Calculations on an H atom (neighbours Ga at 1.72 Å (which has 4 O), Zn at 1.78 Å (3 O); nearest O at 2.64 and 2.66 Å) at an O vacancy holding one H (charge +1; as H on metal; the missing O was bonded to 1 Ga and 3 Zn; nearest metals Ga at 1.9 Å, Zn at 2.1 Å, Zn at 2.7 Å, Zn at 3.3 Å and Zn at 3.4 Å) in low-density a-InGaZnO$_{4}$ (ρ = 5.53 g/cm³) with LAK on r²SCAN geometries (remark: such values missed their lab check, which had only other elements; a learned potential made the glass; the sign means little, as η is near 1) yield a ²H quadrupole coupling C_Q (eQV_zz/h) of -0.037 MHz and an electric-field-gradient (EFG) asymmetry η of 0.92.
Calculations on the gas-phase reaction Si(NMe2)3(SMe) → Si(NMe2)3 + SMe with ωB97M-V//PBE0-D3(BJ) (remark: not checked against measurements) yield a bond dissociation enthalpy, ΔH_298 of 385.8 kJ/mol, a free energy change ΔG for the reaction at 298 K, 1 bar of 330 kJ/mol, a free energy change ΔG for the reaction at 500 K, 1 bar of 291 kJ/mol and a free energy change ΔG for the reaction at 700 K, 1 bar of 253 kJ/mol.
Calculations on the reaction Mo(NH2)F6* + H* → Mo(NH2)F5* + HF* on Mo/N-terminated β-Mo2N(001) with rev-vdW-DF2 (remark: this method missed its lab check; only an estimate, as no saddle converged) yield an activation energy E$_{a}$ (reference: reactants adsorbed separately) of 1.74 eV.
Calculations on the gas-phase ion-pair formation e⁻ + SnH2(OH) → SnH2⁺ (as loosely held pieces) + OH⁻ + e⁻ with r²SCAN-D4//ωB97X-D3(BJ) (remark: not checked against measurements) yield a thermodynamic threshold energy at 0 K of 9.05 eV.